- GaAl2N3 (space group Immm), -2.4% uniaxial strain along [010]: r²SCAN frequency of the lowest Γ-point optical mode (negative values denote imaginary frequencies) 177.0 1/cm, direction-averaged lattice contribution to the thermal conductivity at 300 K 28.84 W m⁻¹ K⁻¹, isotopically pure lattice thermal conductivity κ_pure at 300 K, averaged over x, y and z 29.10 W m⁻¹ K⁻¹
- SnSeTe (space group P3m1): rVV10 density 6.151 g/cm3, mean nearest-neighbor separation 2.970 Å, length of lattice vector a 4.265 Å, cell parameter along the c axis 5.574 Å, ⟨d⟩ from the Sn site to its 6 NNs 2.989 Å
- PtNiGeSi (space group Pmc2_1): SevenNet-0 (machine-learned potential) Hill shear modulus 32.75 GPa, E_Hill 91.27 GPa, ν (Hill average) 0.393, aggregate compressional wave velocity VP 4.282 km/s, transverse wave speed cT in a polycrystalline solid 1.796 km/s, elastic-constant Debye temperature TD 248.0 K
- ZrNbCN (space group P4/mmm): PET-OMAD-S (machine-learned potential) K0 258 GPa
- Fe7Mn (space group Im-3m): PBEsol near-Fermi-level density of states (DOS, window half-width ≈ 0.2 eV) 1.105 states/eV per atom, spin polarization around the Fermi energy 48.84 %, Hill shear modulus 105.7 GPa, E_Hill 276.5 GPa, C11 324.6 GPa, C12 196.9 GPa
- Cs2TeF4Br2 (space group I4/mmm): PBEsol (remark: doubtful) effective mass of electrons 0.77 m_e
- WNb2C3 (space group Amm2): HSE06 theoretical VBM–CBM gap 0.00 eV
- Sn4Zn2S3Se3 (space group P3m1), keeping the Hg4Zn2S3Se3 lattice: LDA theoretical VBM–CBM gap 0.00 eV